Computed values

We ran PBE on CdSe in Fm-3m (remark: doubtful) and found that its DOS within ~0.4 eV of EF is 0.177 states/eV per atom.
We ran PBE on CoAuZn2(110) in P4/mmm, No. 123 (t_film = 6.6 Å) and found that its work function Φ is 4.75 eV.
We ran revPBE on rock salt YBi(001) in Fm-3m, No. 225 (t_film = 9.5 Å) and found that its work function Φ is 3.69 eV.
When VW2N3 in Amm2, No. 38 is calculated with r2SCAN+SOC, the DOS within ~0.2 eV of EF is 0.499 states/eV per atom.
We ran HSE06 on Cs2PbSnBrCl5 in P4/mmm (remark: doubtful: it includes the strain energy of another functional's geometry) and found that its ΔE_mix vs. P4/mmm Cs2PbSnBr6 and P4/mmm Cs2PbSnCl6 is -0.920 meV/atom.
When InAlN2(010) in Pmc2_1, No. 26 (t_film = 5.8 Å) is calculated with LDA (remark: doubtful: it includes the strain energy of another functional's geometry), the γ_surf is 1.59 J/m^2.
When AgSnSe2 in R-3m is calculated with rSCAN, the DOS within ~0.4 eV of EF is 0.265 states/eV per atom.
When gallium on the aluminum site in TiTaAlC in P-3m1, No. 164 (1 out of 8) is calculated with PET-MAD-S 1.6 (machine-learned potential), the ΔE_sub is -0.09 eV.
When a sheet of As2S3 is calculated with revTPSS, the direction-averaged hole mass mh (harmonic mean) is 0.625 m0.
We ran PBEsol on La4CuNiO8 in Cmmm and found that its magnetic moment per atom is 0.06 Bohr magnetons per atom.
We ran PBEsol on TlSbPBr(11-20) in R3m, No. 160 (t_film = 7.9 Å) and found that its ionization potential is 4.28 eV.
When MgCdHg3S5(100) in Imm2, No. 44 (t_film = 4.1 Å) is calculated with CHGNet 0.3.0 (machine-learned potential), the γ_surf is 0.14 J/m^2.
When NaAgGeS3 in P2_1, No. 4 is calculated with PBEsol, the calculated Eg is 1.36 eV.
When LiBiI4 in Imma, No. 74 is calculated with LDA (remark: doubtful), the direction-averaged hole mass mh (harmonic mean) is 1.135 m0.
When a sheet of In2S3 in R-3m (1 layer) is calculated with r2SCAN+D4, the CBM depth below vacuum is 5.75 eV.
When LiH in Fm-3m is calculated with PBEsol+D3(BJ), the bulk modulus B0 is 41 GPa. Experimentally, it has a bulk modulus of 36 GPa (NaCl).
We ran PET-MAD-S 1.6 (machine-learned potential) on InGaNAs in P3m1, No. 156 (remark: without LO-TO splitting) and found that its top zone-centre optical mode is 551 cm⁻¹.
When the (111) surface of Mo3Ni in Pm-3m (4.4 Å film) is calculated with PBE, the work function Φ is 4.52 eV.
When a sheet of AgBiPCl in R3m (1 layer) is calculated with rev-vdW-DF2 (remark: doubtful), the CBM depth below vacuum is 3.89 eV.
When the (110) surface of α-MoSi2 in I4/mmm (9.1 Å film) is calculated with AM05 (remark: doubtful: it includes the strain energy of another functional's geometry), the γ_surf is 2.43 J/m^2.
We ran r2SCAN+rVV10 on SnGeCSi5 in Cm, No. 8 (remark: doubtful: it includes the strain energy of another functional's geometry) and found that its ΔE_mix vs. Cm SnGe2Si5 and Cm SnC2Si5 is 131.9 meV/atom.
When MgAg(11-20) in R-3m, No. 166 (t_film = 8.9 Å) is calculated with LDA, the mean nearest-neighbour (NN) spacing is 2.759 Å, the film thickness measured between the outermost atomic centers is 7.691 Å and the shortest interatomic distance is 2.664 Å.
When the (11-20) surface of Y2ScAlN4 in R3m (4.9 Å film) is calculated with PBEsol, the ionization potential is 3.31 eV.
We ran PBEsol on an ultrathin sheet of Ti3ZrSe7Te and found that its ΔEf is -1.10 eV per atom.
When TiNb2TaO8 in Pm is calculated with SCAN (remark: doubtful: it includes the strain energy of another functional's geometry), the ΔEf is -2.98 eV per atom.
When germanium on the tin site in SnSi4C5 in R3m, No. 160 (1 out of 4) is calculated with PET-OMat-S+D3(BJ) (machine-learned potential), the ΔE_sub is -1.80 eV.
When a neutral Nb-on-Ta antisite in Li2TaNbO6 in R3 (40-atom cell, from the pure elements) is calculated with MACE-MPA-0 (machine-learned potential), the E_form is 1.20 eV.
We ran r²SCAN on Ba3SrZr2O8 in Amm2, No. 38 and found that its calculated Eg is 3.66 eV.
When the (11-20) surface of Ga3P2As in P3m1 (5.9 Å film) is calculated with MACE-MPA-0 (machine-learned potential), the γ_surf is 0.68 J/m^2.
We ran PBE on the (100) surface of Ga2AlP3 in Imm2 (5.8 Å film) and found that its calculated Eg is 0.44 eV.
When a neutral native oxygen interstitial in Sc2TiSiO7 in Cm, No. 8 (33-atom cell, chemical potentials of the pure elements) is calculated with rSCAN (remark: doubtful: it includes the strain energy of another functional's geometry), the E_form is 0.87 eV.
When a neutral zirconium vacancy in Zr3CN in R3c, No. 161 (simulation box of 30 atoms) is calculated with PBE, the DOS within ~0.4 eV of EF is 0.608 states/eV per atom.